According to LAK on r2SCAN geometries, an In atom (bonded to 6 O at 2.11 to 2.59 Å) in amorphous In-Ga-Zn oxide (In:Ga:Zn = 1:1:4) (defect-free, quenched sample 2) (remark: such values missed their lab check, which had only other elements; a learned potential made the glass) has a quadrupole coupling C_Q of ¹¹⁵In of 231 MHz.
According to transition-state theory on ωB97M-V//r2SCAN+rVV10, the reaction Mo(CO)6 → Mo(CO)5* + CO at a full inhibitor layer of butanoic acid (bound by nPrCOOH + OH* → C4H7O2* + H2O; 3.4 per nm²) on amorphous SiO2 with 4.1 OH per nm² (1.45 nm² cell, gas at 10 Pa) (remark: not checked against measurements; one patch of a glass that a learned potential made; the slab has a lower form; with estimated vibrations) has a log10 of the rate constant of the reaction from the adsorbed state in s⁻¹ (250 °C) of -0.4.
At the HSE06 on r2SCAN geometries level, an O atom (bonded to 1 Ga and 3 Zn; 2.63 Å from the defect) at interstitial H (charge -1; as H on metal; nearest metals Ga at 1.6 Å, Zn at 2.1 Å, In at 2.7 Å, Zn at 3.2 Å and Ga at 3.3 Å) in non-crystalline In–Ga–Zn oxide with [In]:[Ga]:[Zn] = 1:3:6 (remark: such values missed their lab check; a learned potential made the glass; usually not the lowest form at this charge; includes a lasting rearrangement of the glass; the sign means little, as η is near 1) shows a quadrupole coupling C_Q of ¹⁷O of 2.59 MHz.
According to r2SCAN+rVV10, the reaction GeH3SiH3(g) → GeH3* + SiH3* (dissociative adsorption) at two bonded surface atoms (bare Si and bare Si) on otherwise H-terminated Si(110) (computational cell spanning 1.25 nm^2) has a length of the new Ge-Si bond in the product of 2.40 Å and a length of the new Si-Si bond in the product of 2.36 Å.
According to r2SCAN on r2SCAN+rVV10 geometries, an N atom (in C6H23HfN6Ti; bonded to H, Ti and Hf; donating an H bond to N) of the adsorbed product of the step Hf-N-H* + Ti(NMe2)4 → Hf-N-Ti(NMe2)3* + HNMe2 (earlier: HfCl4 binds at N-H and loses Cl as HCl, then NH3 replaces the grafted group's Cl with NH2, releasing HCl (three times)) on β-Si3N4(0001) with 6.0 NH2 and 6.0 NH per nm² (coverage 0.67 per nm²) (remark: the product may have lower forms) has a Bader charge of N (ground state) of -1.50 e, a Bader charge of N (with the core hole, counting its charge) of -1.33 e and an adsorbate's gain of Bader electrons with the core hole (which overstates the charge transfer) of 0.19.
At the r2SCAN with semicore states level, a Ga atom (bonded to 4 O at 1.81 to 1.91 Å) in low-density a-InGaZnO4 (ρ = 4.75 g/cm³) (defect-free, melt-quenched sample 5) (remark: such values missed their lab check; a learned potential made the glass) shows a quadrupole coupling C_Q of ⁷¹Ga of 13.4 MHz.
According to ωB97M-V//ωB97X-D3(BJ), the As⁻ + S channel of DEA to gaseous AsS (remark: not checked against measurements) has a thermochemical threshold energy at 0 K of 3.18 eV.
According to r2SCAN ΔSCF on r2SCAN+rVV10 geometries, a Cl atom (in Cl2Si; bonded to Si, and to Ru of the surface) of reacted Si2Cl6 (split into ClSi (on Ru), 3 × Cl (on Ru) and Cl2Si (on Ru)) on bare Ru(0001) (coverage 0.99 per nm²) (remark: its lab check passed, but had no case like this; other products may be lower) has a core-level Cl 2p3/2 binding energy (from the Fermi level, calibrated to one measured line) of 199.06 eV.
At the r2SCAN on HSE06 geometries level, a nearest-neighbor N_C–V_C pair in 4H-SiC [P63mc] (4H polytype, charge 0, spin 1/2, on the hexagonal site of C and the quasi-cubic site of C, about Cs symmetry, nucleus: C with 4 Si at 1.87 to 1.90 Å, 1.88 Å from the atom with the most spin, mean of 2 alike) (remark: in a test radical the isotropic part was over 25% off the all-electron value) shows an isotropic ¹³C hyperfine coupling a of 29.6 MHz and an axial ¹³C hyperfine coupling b (A∥ = a + 2b) of 7.59 MHz.
At the rev-vdW-DF2 level, an ordered monolayer of the phosphonic acid C11H25O4P (R-PO(OH)2 → RPO3H* + H*, R = 11-hydroxyundecyl, H* on a surface anion) on bare monoclinic HfO2(001) (remark: this kind of calculation missed its lab check; at one density or more, includes a rearrangement of the surface; at one density or more, protons moved, so the layer isn't quite the equation's product) shows a packing density with the lowest energy per molecule (out of 2.53 and 3.79) of 2.53 molecules/nm².
According to HSE06 hybrid DFT, a Cu_i center in α-GeSe (remark: a lower state may be missing; this method missed its lab check) has a highest stable charge of 1 e and a lowest stable charge of -1 e.
At the PBEsol + Boltzmann transport level, Al-terminated L12 Al3Sc(100) under a thin melt-quenched Al2O3 layer (film areal density 49×10¹⁴ cm⁻², averaged over 2 structural models, A = 134 Å²) (remark: the same calculation in r2SCAN missed its lab check on pure metals; a learned potential made the layer) shows a diffuseness 1 - p of electron scattering (share of drift momentum lost, 0 if specular) of 0.799 and an added resistivity times thickness per surface of a thick film of 21.26 μΩ cm nm.